First-principles data

[r²SCAN] In-Ga-O in the amorphous phase (In:Ga at. ratio 1:1), O atom (bonded to 3 In and 1 Ga at 2.07 to 2.19 Å), defect-free, melt-quenched sample 8 (remark: such values missed their lab check; a learned potential made the glass): C_Q (e²qQ/h) of ¹⁷O = 1.78 MHz, electric-field-gradient (EFG) asymmetry η = 0.76